Simulation summary

the La-Au-Al compound LaAuAl$_{6}$ (space group P4/mmm) was studied in r2SCAN, where its mean Bader charge (La) equals 1.38 e, its mean Bader charge (Au) equals -3.60 e and its mean Bader charge (Al) equals 0.47 e.
the cadmium beryllium telluride Cd$_{4}$BeTe$_{5}$ (space group I$\bar{4}$) was studied in r²SCAN+rVV10, where its mean Bader charge (Cd) equals 0.60 e, its mean Bader charge (Be) equals 1.55 e and its mean Bader charge (Te) equals -0.79 e.
Within r2SCAN, the sodium palladium fluoride Na$_{2}$PdF$_{6}$ (space group P321) is found to have a mean Bader charge (Na) of 0.91 e, a mean Bader charge (Pd) of 1.90 e and a mean Bader charge (F) of -0.62 e.
Within r²SCAN+rVV10, stannous sulfate (space group P$\bar{1}$) is found to have a mean Bader charge (Sn) of 1.60 e, a mean Bader charge (S) of 4.07 e and a mean Bader charge (O) of -1.42 e.
the lanthanum hafnium selenide La$_{3}$HfSe$_{6}$ (space group Pnnm) was studied in r²SCAN+rVV10, where its mean Bader charge (La) equals 1.77 e, its mean Bader charge (Hf) equals 2.02 e and its mean Bader charge (Se) equals -1.22 e.
Within r²SCAN+rVV10, AsLa$_{4}$SnTe$_{2}$ (space group P2/m) is found to have a mean Bader charge (La) of 1.57 e, a mean Bader charge (Sn) of -1.78 e, a mean Bader charge (As) of -1.78 e and a mean Bader charge (Te) of -1.35 e.
C$_{7}$H$_{6}$N$_{4}$O$_{2}$ (space group P2$_{1}$/c) was studied in r²SCAN+rVV10, where its mean Bader charge (C) equals 0.94 e, its mean Bader charge (H) equals 0.18 e, its mean Bader charge (O) equals -1.23 e and its mean Bader charge (N) equals -1.29 e.
Within r2SCAN, the strontium nickel boride SrNi$_{4}$B (space group P6/mmm) is found to have a mean Bader charge (Sr) of 1.28 e, a mean Bader charge (Ni) of -0.24 e and a mean Bader charge (B) of -0.32 e.
Within r2SCAN, Ag3Au6Al (space group P21/m) is found to have a mean Bader charge (Ag) of 0.21 e, a mean Bader charge (Au) of -0.43 e and a mean Bader charge (Al) of 1.93 e.
O$_{7}$SeY$_{3}$ (space group C222$_{1}$) was studied in r2SCAN, where its mean Bader charge (Y) equals 2.25 e, its mean Bader charge (Se) equals 2.34 e and its mean Bader charge (O) equals -1.30 e.
the sodium cerium plutonium sulfide Na$_{3}$Ce$_{2}$PuS$_{6}$ (space group C2/m) was studied in r2SCAN, where its mean Bader charge (Na) equals 0.87 e, its mean Bader charge (Ce) equals 1.87 e, its mean Bader charge (Pu) equals 1.83 e and its mean Bader charge (S) equals -1.36 e.
C$_{9}$H$_{9}$NO$_{4}$ (space group P$\bar{1}$) was studied in r²SCAN+rVV10, where its mean Bader charge (C) equals 0.21 e, its mean Bader charge (H) equals 0.13 e, its mean Bader charge (O) equals -0.87 e and its mean Bader charge (N) equals 0.37 e.
the Ti-Ni-Al compound Ti$_{3}$Ni$_{2}$Al (space group Pmc2$_{1}$) was studied in r2SCAN, where its mean Bader charge (Ti) equals 1.16 e, its mean Bader charge (Ni) equals -2.06 e and its mean Bader charge (Al) equals 0.64 e.
Within r2SCAN, the niobium molybdenum gallium carbide NbMo$_{3}$Ga$_{2}$C$_{2}$ (space group P3m1) is found to have a mean Bader charge (Nb) of 1.24 e, a mean Bader charge (Mo) of 0.87 e, a mean Bader charge (Ga) of -0.36 e and a mean Bader charge (C) of -1.56 e.
Within r2SCAN, the Th-Ir compound Th$_{7}$Ir$_{3}$ (space group P6$_{3}$mc) is found to have a mean Bader charge (Th) of 0.97 e and a mean Bader charge (Ir) of -2.27 e.
Within r2SCAN, the Nb-Pt-Cu compound NbPt$_{2}$Cu (space group I4/mmm) is found to have a mean Bader charge (Nb) of 1.58 e, a mean Bader charge (Pt) of -0.84 e and a mean Bader charge (Cu) of 0.09 e.
the Ta-Nb-Mo compound Ta$_{2}$Nb$_{6}$Mo (space group P$\bar{1}$) was studied in r2SCAN, where its mean Bader charge (Ta) equals -0.13 e, its mean Bader charge (Nb) equals 0.14 e and its mean Bader charge (Mo) equals -0.60 e.
Within r2SCAN, the Sc-Fe-Sn compound Sc$_{3}$Fe$_{2}$Sn$_{4}$ (space group C2/m) is found to have a mean Bader charge (Sc) of 1.48 e, a mean Bader charge (Fe) of -0.28 e and a mean Bader charge (Sn) of -0.97 e.
the silver titanium selenide AgTi$_{3}$Se$_{6}$ (space group R$\bar{3}$) was studied in r2SCAN, where its mean Bader charge (Ag) equals 0.46 e, its mean Bader charge (Ti) equals 1.69 e and its mean Bader charge (Se) equals -0.92 e.
Within r²SCAN+rVV10, C$_{15}$H$_{9}$Cl$_{2}$NO$_{3}$ (space group P$\bar{1}$) is found to have a mean Bader charge (C) of 0.09 e, a mean Bader charge (H) of 0.10 e, a mean Bader charge (O) of -0.72 e, a mean Bader charge (N) of 0.37 e and a mean Bader charge (Cl) of -0.22 e.
Within r²SCAN+rVV10, the La-Ag-Bi compound LaAgBi$_{2}$ (space group P4/nmm) is found to have a mean Bader charge (La) of 1.48 e, a mean Bader charge (Ag) of -0.23 e and a mean Bader charge (Bi) of -0.63 e.
the potassium magnesium hafnium sulfide K$_{2}$MgHfS$_{4}$ (space group P2/m) was studied in r2SCAN, where its mean Bader charge (K) equals 0.80 e, its mean Bader charge (Mg) equals 1.71 e, its mean Bader charge (Hf) equals 2.30 e and its mean Bader charge (S) equals -1.40 e.
Within r2SCAN, the barium mercury zinc fluoride BaHgZnF$_{6}$ (space group P312) is found to have a mean Bader charge (Ba) of 1.76 e, a mean Bader charge (Hg) of 1.31 e, a mean Bader charge (Zn) of 1.51 e and a mean Bader charge (F) of -0.76 e.
the lithium calcium fluoride LiCa$_{4}$F$_{10}$ (space group C2/m) was studied in r2SCAN, where its mean Bader charge (Li) equals 0.92 e, its mean Bader charge (Ca) equals 1.70 e and its mean Bader charge (F) equals -0.77 e.
Within r2SCAN, the Ca-Au-In compound Ca$_{3}$Au$_{2}$In$_{4}$ (space group C2/m) is found to have a mean Bader charge (Ca) of 1.40 e, a mean Bader charge (Au) of -1.31 e and a mean Bader charge (In) of -0.40 e.
the La-Ag-In compound La$_{3}$Ag$_{4}$In$_{7}$ (space group C2/m) was studied in r2SCAN, where its mean Bader charge (La) equals 1.47 e, its mean Bader charge (Ag) equals -0.75 e and its mean Bader charge (In) equals -0.20 e.
Within r2SCAN, the Cr-Pd-Au compound Cr$_{3}$Pd$_{12}$Au (space group P4/mmm) is found to have a mean Bader charge (Cr) of 1.04 e, a mean Bader charge (Pd) of -0.24 e and a mean Bader charge (Au) of -0.18 e.
Within r2SCAN, the calcium nickel iridium antimonide Ca$_{2}$Ni$_{3}$IrSb$_{4}$ (space group P$\bar{4}$m2) is found to have a mean Bader charge (Ca) of 1.43 e, a mean Bader charge (Ni) of -0.37 e, a mean Bader charge (Ir) of -1.11 e and a mean Bader charge (Sb) of -0.16 e.
Within r²SCAN+rVV10, C$_{12}$H$_{9}$Br$_{2}$O$_{4}$P (space group Pc) is found to have a mean Bader charge (C) of 0.06 e, a mean Bader charge (H) of 0.15 e, a mean Bader charge (P) of 3.88 e, a mean Bader charge (O) of -1.46 e and a mean Bader charge (Br) of -0.06 e.
CsGeSbTe$_{3}$ (space group P2$_{1}$/m) was studied in r²SCAN+rVV10, where its mean Bader charge (Cs) equals 0.77 e, its mean Bader charge (Ge) equals 0.32 e, its mean Bader charge (Sb) equals 0.72 e and its mean Bader charge (Te) equals -0.60 e.
Within r²SCAN+rVV10, La$_{2}$NSb (space group Pnma) is found to have a mean Bader charge (La) of 1.68 e, a mean Bader charge (Sb) of -1.64 e and a mean Bader charge (N) of -1.72 e.
the hafnium cobalt nitride Hf$_{6}$Co$_{2}$N (space group P2$_{1}$/c) was studied in r2SCAN, where its mean Bader charge (Hf) equals 1.10 e, its mean Bader charge (Co) equals -2.32 e and its mean Bader charge (N) equals -1.98 e.